DFT results

crystal; case; functional; remark; result
amorphous SiO2 with 4.1 OH/nm²; "reaction C4H11O2Si* + H2O → C4H12O3Si + H* at a full inhibitor layer of butyltrihydroxysilane (bound by Si(nBu)(OH)3 + H* → SiC4H11O2* + H2O; 2.8 per nm²), lateral cell area: 1.45 nm²"; HSE06-D3(BJ)//r2SCAN+rVV10; "r2SCAN+rVV10 missed its lab check on layers' densities and losses; one patch of a glass that a learned potential made; the slab has a lower form"; "barrier height measured from the adsorbed state 1.71 eV; transition-state energy relative to the separated reactants 0.96 eV; energy of the adsorbed products relative to the separated reactants -0.06 eV; energy of the separated products relative to the separated reactants 1.23 eV; ΔE_des (gaseous product) 1.29 eV"
amorphous HfO2 with adsorbed O-Co(C5H5)* (OH density 6.7 per nm²) from the reaction of cobaltocene (CoCp2) with O-H* that releases cyclopentadiene; reaction Co(C5H5)* + H2 → CoH(C5H5)* + H* (with that H on an atom that held the fragment), lateral cell area: 1.19 nm²; HSE06-D3(BJ)//r2SCAN+rVV10; "not checked against measurements; one patch of a glass that a learned potential made; the precursor's own reaction is doubtful; the reference surface relaxed to a lower form"; "barrier height measured from the adsorbed state 0.81 eV; transition-state energy relative to the separated reactants 0.72 eV; ΔE_r for forming the adsorbed products from the non-interacting reactants, with the surface annealed 0.26 eV"
amorphous Ta2O5 with 4.7 OH/nm²; "reaction C2H5O* + H2O → EtOH + OH* at a full inhibitor layer of ethanol (bound by EtOH + OH* → C2H5O* + H2O; 4.7 per nm²), lateral cell area: 1.27 nm²"; rev-vdW-DF2//r2SCAN+rVV10; "r2SCAN+rVV10 missed its lab check on layers' densities and losses; one patch of a glass that a learned potential made; the slab has a lower form"; "barrier height measured from the adsorbed state 0.64 eV; transition-state energy relative to the separated reactants 0.04 eV; energy of the adsorbed products relative to the separated reactants -0.19 eV; energy of the separated products relative to the separated reactants 0.32 eV; ΔE_des (gaseous product) 0.51 eV"
AlN(0001), with NH2 on three in four of the top Al atoms and NH3 on the rest, carrying the product of Ru(chd)(CO)3 → Ru(chd)(CO)2* + CO; reaction Ru(chd)(CO)2* + H2 → Ru(chd)(CO)2(H2) (which leaves the surface), 1.00 nm² cell; optB88-vdW//r2SCAN+rVV10; "not checked against measurements; a barrierless path may exist; the polar slab has an unscreened field; the surface rearranged as it relaxed"; "barrier height measured from the adsorbed state 0.47 eV; transition-state energy relative to the separated reactants 0.11 eV"
Mo native oxide, modeled as a-MoO3 with 4.1 OH/nm²; reaction O-H* + Ru(PhEt)(Et-chd) → O-Ru(Et-chd)(PhEt·H)* (Ru(PhEt)(Et-chd) = (1-ethyl-1,4-cyclohexadiene)(ethylbenzene)ruthenium), lateral cell area: 1.46 nm²; rev-vdW-DF2//r2SCAN+rVV10; "r2SCAN+rVV10 missed its lab check on barriers; a higher saddle may lie on the way; a lower path may exist; one patch of a glass that a learned potential made"; "barrier height measured from the adsorbed state 1.60 eV; transition-state energy relative to the separated reactants -0.25 eV"
bare Co(0001); "reaction C5H7O2* + H2 → Hacac + H* at a full inhibitor layer of acetylacetone (enol) (bound by Hacac → C5H7O2* + ½ H2; 2.7 per nm²), 1.47 nm² cell"; RPBE//r2SCAN+rVV10; r2SCAN+rVV10 missed its lab check on layers' densities and losses; "barrier height measured from the adsorbed state 1.29 eV; transition-state energy relative to the separated reactants 1.36 eV; energy of the separated products relative to the separated reactants -1.79 eV"
disordered RuO2 adlayer on Ru(0001) with surface OH coverage of 3.8 per nm² (model of native RuOx on Ru); "reaction C4H9S* → C4H8 + S* + H* at a full inhibitor layer of butanethiol (bound by BuSH + OH* → C4H9S* + H2O; 3.8 per nm²), lateral cell area: 1.57 nm²"; RPBE//r2SCAN+rVV10; "r2SCAN+rVV10 missed its lab check on layers' densities and losses; its electronic state is in doubt; one patch of a glass that a learned potential made"; "activation energy 1.86 eV; reaction energy excluding product desorption 0.94 eV; ΔE_rxn (separated products) 0.58 eV; ΔE_des (gaseous product) -0.36 eV"
O-terminated TiN(111) with 1 ML O on the sites of the next N layer and H on 1/3 of the O atoms; reaction Ru(acac)2(CO)2 → Ru(acac)2(CO)* + CO (Ru(acac)2(CO)2 = bis(acetylacetonato)dicarbonylruthenium), lateral cell area: 1.62 nm²; rev-vdW-DF2//r2SCAN+rVV10; "r2SCAN+rVV10 missed its lab check on barriers; the saddle may be that of another motion"; "barrier height measured from the adsorbed state 1.83 eV; transition-state energy relative to the separated reactants 0.98 eV"